DFT results

AgBeGaTe3 (silver beryllium gallium telluride) (Cc, No. 9)
functional: r²SCAN+rVV10
computed energy gap: 0.89 eV

Zr-Cd compound Zr2Cd3 (I4/mmm, No. 139)
functional: DFT (r2SCAN)
remark: the magnetic order is undecided
site magnetic moment (max.): 0.51 Bohr magnetons
magnetic polarization J: 0.16 T
Fermi-level spin polarization magnitude: 20 %
FM stabilisation energy against the most favourable competing order: 1 meV per magnetic atom

HP3Si2 (Cmc21, No. 36)
functional: DFT (r2SCAN)
net magnetization: 0.00 Bohr magnetons per atom

Mo6TlB6 (P-4m2)
functional: DFT (r2SCAN)
net magnetization: 0.00 Bohr magnetons per atom

Ba2PtH4 (barium platinum hydride) (Pnma, No. 62)
functional: r²SCAN+rVV10
D_calc: 6.71 g/cc
signed distance to the hull of all other phases (positive above): 11 meV per atom
cohesive energy per atom: 3.54 eV/atom

BaPtSb (barium platinum antimonide) (I41md, No. 109)
functional: DFT (r2SCAN)
D_calc: 8.62 g/cc
signed distance to the hull of all other phases (positive above): -61 meV per atom
cohesive energy per atom: 4.51 eV/atom
D(EF): 0.50 per eV per atom

Ga2Ti2Sn2O9 (Pbam)
functional: DFT (r2SCAN)
incompressibility: 109 GPa

BaZnSe2 (barium zinc selenide) (I-42d, No. 122)
functional: DFT (r2SCAN)
net magnetization: 0.00 Bohr magnetons per atom

Bi2ZnO4 (bismuth zinc oxide) (P4/ncc, No. 130), (112) face
functional: DFT (r2SCAN)
specific surface energy: 0.46 J m⁻²

pyrite-type CdS2 (Pa-3, No. 205)
functional: DFT (r2SCAN)
hydrogenic donor binding energy: 56.0 meV
aB* of a hydrogen-like donor: 10.1 Å
static dielectric constant for point-charge screening: 13.0

Ga2CrS4 (C2/m)
functional: r²SCAN+rVV10
modulus of rigidity: 23 GPa
Young modulus: 59 GPa

EuO28PSi7Y7 (P1, No. 1)
functional: DFT (r2SCAN)
E_f: -3.41 eV/atom